Calculated properties

crystal	symmetry	system	method	remark	result
an extra Cu atom in amorphous Ti37Al27C36	-	relaxed from the largest voids, mean over sites	PBEsol on r2SCAN geometries	the same calculation in r2SCAN missed its lab check; a learned potential made the glass; an estimate, as the glass settled further at some sites; other atoms move most in some hops; single hops understate the barrier to diffusion	saddle-point energy of the lowest-barrier hop relative to bulk Cu 0.94 eV
initially bare monoclinic HfO2(-111), then modified (added HCl: 10.7 per nm²)	-	recoil ejection of HCl from the surface, kick along the outward normal to the group HCl as a whole, which has no covalent bonds to the surface and whose Cl lies 2.95 Å below the highest atom, 1.31 nm² cell at 0 K, one trajectory after a recoil of 0.4301 eV	r2SCAN molecular dynamics	may be off, as the trajectory didn't conserve energy well	mag. moment on the HCl (atomic spheres, 34.3 fs) 0.00 Bohr magnetons; mag. moment on the HCl (atomic spheres, 70.3 fs) 0.00 Bohr magnetons; mag. moment on the HCl (atomic spheres, 107.8 fs) 0.00 Bohr magnetons; mag. moment on the HCl (atomic spheres, 149.8 fs) 0.00 Bohr magnetons; mag. moment on the HCl (atomic spheres, 194.8 fs) 0.00 Bohr magnetons; mag. moment on the HCl (atomic spheres, 241.3 fs) 0.00 Bohr magnetons
amorphous SiO$_2$ surface bearing 4.1 OH groups per nm²	-	reaction O-H* + O-GeH3* → (O)2GeH2* + H2 (later ligand exchange; following O-H* + Ge2H6 → O-GeH3* + GeH4; the grafted Ge is bonded to one O of the surface; GeH3 = germyl), 1.45 nm² surface cell	ωB97M-V//r2SCAN+rVV10 with a CCSD(T) cluster correction	not checked against measurements; may be largely strain; one patch of a glass that a learned potential made	reaction energy with products at infinite separation 0.51 eV; E$_{rxn}$, adsorbed final state, no desorption 0.43 eV; desorption energy of the gaseous product 0.08 eV
bilayer of H-MoSTe (S-Mo-Te from the bottom) on H-MoSTe (Te-Mo-S from the bottom) in AbA BcB stacking	-	site order: bottom to top, uppercase = anion	DFT-LDA	not checked against measurements; rough, as the gap is nearly or fully closed	calculated E$_g$ 0.05 eV
a-As$_2$Se$_3$	-	one CO2 molecule, at the top of the barrier in one periodic cell's bottleneck, closest contact 3.04 Å between O of the gas and Se of the glass, opening centred 1.62 Å from the nearest atom of the undisturbed structure	r2SCAN+rVV10	a learned potential made the glass	highest harmonic eigenfrequency of the guest with the glass immobilised 2390 cm^-1; harmonic vibrational frequency of the guest's 2nd highest mode with the glass atoms frozen 1340 cm^-1; 3rd highest harmonic frequency of the guest (host atoms fixed) 600 cm^-1; 4th highest harmonic frequency from the guest-only partial Hessian 580 cm^-1; 5th highest harmonic frequency from the guest-only partial Hessian 170 cm^-1; 6th highest harmonic frequency from the guest-only partial Hessian 120 cm^-1
4H-SiC	-	nearest-neighbor Be$_\text{Si}$–P$_\text{C}$ pair, most stable geometry for each charge state	r²SCAN	the spin is unsure; not checked against measurements	relaxation volume ΔV$_{rel}$ of the +1 charge state, Fermi energy at the valence band edge 7.6 Å^3; relaxation volume for q = +1, E$_F$ at the CBM 7.9 Å^3; change in formation energy per unit tensile biaxial strain in the (001) plane for charge state +1 with the Fermi level at the valence band maximum -163 meV/%; rate of change of the formation energy with uniaxial-stress tensile strain along [100], q = +1, Fermi energy at the valence band edge, lowest value over orientations -166 meV/%; maximum strain derivative of the defect formation energy over orientations, uniaxial tension along [100], charge state +1, Fermi level at the VBM -15 meV/%
tetragonal platinum silicide (Pt$_2$Si)	I4/mmm	freestanding 1.22-nm-thick (112)-oriented thin film, decomposed using atomic-sphere projections, conduction along [11$\bar{1}$] at 300 K, film of 6 atomic planes	r²SCAN	-	fraction of the ballistic conductance carried by layer 1 from the top (Pt/Si) 20.2 %; fraction of the ballistic conductance carried by layer 2 from the top (Pt/Si) 14.9 %; fraction of the ballistic conductance carried by layer 3 from the top (Pt/Si) 14.8 %
rhombohedral zinc indium gallium oxide (ZnInGaO$_4$)	R3m	point defect Be$_\text{Zn}$, ordered host, defect in charge state 0	PBEsol (partly with r2SCAN force constants) + T-matrix	not checked against measurements; the real, disordered material conducts heat much less well	lowest resonant phonon-scattering frequency, sharp or broad, from the scattering phase shifts 2.9 THz
wurtzite AlN	P6$_3$mc	point defect Li$_\text{Al}$, charge -1, spin 1/2, about C3v symmetry, nucleus: N with 4 Al at 1.89 to 1.91 Å, 2.88 Å from the atom with the most spin, mean of 3 alike	PBEsol on HSE06 geometries	-	isotropic ¹⁴N hfcc 2.51 MHz; ¹⁴N anisotropic hyperfine constant b (A∥ = a + 2b) 2.45 MHz; ¹⁴N quadrupole coupling constant e²qQ/h 0.20 MHz; spin density integrated over the atom's Voronoi cell 0.046 electrons
NbP	I41md	free-standing 0.67 nm thick (100) film, 4 atomic layers, with 2.6 H atoms/nm² adsorbed in an ordered layer on the top face	r²SCAN	-	Fermi-level DOS normalized per conductor atom 0.529 states/(eV atom)
a-W$_{72}$Si$_{18}$C$_{10}$	-	rapidly cooled from the liquid state	GGA-PBEsol	a learned potential made the glass	total DOS per atom at the Fermi energy 0.55 states/(eV atom)
Si(GeH$_3$)(SiH$_3$)(OH)-GeH$_3$ + H$_2$O$_2$ reaction in water (Si–Ge bond oxidation, cluster model of SiGe)	-	3 extra explicit H2O, [etchant] = 1 M, multistep oxidation pathway	ωB97M-V/C-PCM//B3LYP-D4	this method missed its lab check	Gibbs free energy of the reactant complex relative to the separated reactants at 25 °C 27.8 kJ mol⁻¹; free energy of the adduct intermediate relative to the isolated reactants at 25 °C 82.5 kJ mol⁻¹; ΔG$_{TS2}$ relative to the separated reactants, concerted Ge-O formation, Si-Ge and O-O scission and 4 H transfers, 25 °C 97.5 kJ mol⁻¹; ΔG of the product complex vs. separated reactants (25 °C) -427.4 kJ mol⁻¹
an adlayer of CH2CHCH2 on Al-terminated NiAl(100)	-	1.0 nm² cell	rev-vdW-DF2	-	work function at an adsorbate density of 4.0 nm⁻² 4.28 eV; average QTAIM (Bader) charge per adsorbate at 4.0 nm⁻² -1.64 e; work function at an adsorbate density of 5.0 nm⁻² 4.43 eV; average QTAIM (Bader) charge per adsorbate at 5.0 nm⁻² -1.43 e; work function at an adsorbate density of 6.0 nm⁻² 4.53 eV; average QTAIM (Bader) charge per adsorbate at 6.0 nm⁻² -1.11 e
ZnS:Mg (25 cat%), layered hexagonal structure with the layers fixed flat	-	σ = 0, single SQS configuration, Zn$_{36}$Mg$_{12}$S$_{48}$	GGA-PBEsol	not checked against measurements	relative energy with respect to the wurtzite phase 261.5 meV per formula unit
reaction SiH$_3$Cl* → SiH$_2$Cl* + H* on Si-terminated PtSi(011) (axes b < a < c) precovered with 5.1 F per nm²	-	surface cell area 1.58 nm²	harmonic transition-state theory on rev-vdW-DF2	this method missed its lab check on clean surfaces' barriers; any barrier to entering the layer is left out	common logarithm of the reaction probability per surface collision from the gas phase at 300 °C, layer blocking not included -6.6
hydroxylated monoclinic ZrO$_2$ ($\bar{1}$11) facet with 4.5 μ-OH groups per nm²	-	C atom (bonded to 3 H and C) of intact adsorbed Si(nPr)(OMe)3, adsorption density 0.75 nm⁻²	r2SCAN+rVV10	a bond of the surface opens	d_C-H 1.09 Å; r(C-C) 1.52 Å; vertical position with respect to the top non-H surface atom prior to adsorption 4.6 Å
SiO$_2$/GaN(1$\bar{1}$00) interface	-	Si atom (bonded to 3 O at 1.65 to 1.67 Å and 1 Si at 2.44 Å; 1.3 Å from the defect's centre; 5.7 Å into the amorphous SiO2 from the interface) at an O vacancy (charge 0; 5.5 Å into the amorphous SiO2 from the interface) in a stack	r2SCAN ΔSCF on HSE06 geometries	atoms' shifts narrowly missed their lab check; one small model of the interface; the frozen core made Si's shifts 12% too large in test molecules	defect-induced shift in the Si 2p binding energy of the same atom -0.56 eV
Hf–O bond cleavage in Hf(OH)$_3$-OHf(OH)$_3$ (a cluster model of HfO$_2$) by F⁻ in aqueous solution	-	with 6 extra explicit water molecules and 1 M etchant, route where the new group first attaches to the metal	PBE0-D3(BJ)/SMD//B3LYP-D4	this method missed its lab check; the metal has fewer neighbors than in many solids, so may react far more easily than its film; the metal may hold too few waters; ωB97M-V's barriers on metals are below measured ones; forms with a further bridge, which can be much lower, were left out	largest free energy barrier at 25 °C measured from the reactants or any preceding minimum 50.7 kJ mol⁻¹; lg(k/s⁻¹) per bond from Eyring theory at 25 °C and c(etchant) = 1 mol/L 3.9
gas-phase silylation Co(tmeda)Cl2 + SiHCl3 → Co(SiCl3)(tmeda)Cl + HCl	-	tmeda: tetramethylethylenediamine	ωB97X-D3(BJ)	-	r(Co–Cl) of the reacting bond in the first reactant 2.21 Å; Mayer bond order in reactant 1 of the Co–Cl bond involved in the reaction 0.85; Co Hirshfeld charge (first reactant) 0.26 e; length of the hydrogen–silicon bond that reacts in the second reactant 1.47 Å; Mayer bond index for the H-Si bond that reacts in the second reactant 0.94
amorphous 10:1:1 indium-gallium-zinc oxide	-	O atom (bonded to 4 In at 2.10 to 2.37 Å), quenched structure 7, no defects	r²SCAN	such values missed their lab check; a learned potential made the glass	NQCC C_Q for ¹⁷O 2.00 MHz; quadrupolar asymmetry 0.35
H interstitial close to the Ge(110)/GeO$_2$ interface	-	depth of 4.8 Å in amorphous GeO$_2$ from interface 2, 1 O neighbor(s) in charge state +1, 1 O neighbor(s) in charge state -1	HSE	one site in one model; the H stays a proton, with its electrons on the stack's own atoms; this method missed its lab check	one third of the trace of the 73Ge hyperfine tensor A, atom with the most spin, charge state 0 -867.1 MHz
alpha-Al$_2$O$_3$	R$\bar{3}$c	point defect N$_\text{O}$, total spin moment of 0 μB in the +3 charge state and 1 μB in the +2 charge state	DD-r2SCAN	it has rearranged away from the named sites; a lower electronic state was found; such values missed their lab check	emission linewidth at 0 K for electron capture by the +3 charge state 1.22 eV
RuF5(g) + 4 AlH(CH3)2(g) -> RuAl(s) + 2 Al(CH3)2F(g) + AlF3(g) + 4 CH4(g)	-	-	CCSD(T) with measured sublimation enthalpies and rev-vdW-DF2's formation energy of the solid	-	change in enthalpy on reaction, ΔH, at 298 K -18.34 eV
the reaction Mo((CH3)3CN)2(N(CH3)2)2* → Mo((CH3)3CN)2(N(CH3)2)* + N(CH3)2* on Mo(110) precovered with 14.3 Al per nm²	-	1.75 nm² cell	r2SCAN+rVV10//rev-vdW-DF2	the same calculation in rev-vdW-DF2 missed its lab check on clean surfaces' barriers	forward activation barrier from the adsorbed reactant 0.18 eV; transition-state energy relative to the gas-phase reactant -2.37 eV; transition-state energy relative to that on the clean surface, both referenced to the gas phase 2.17 eV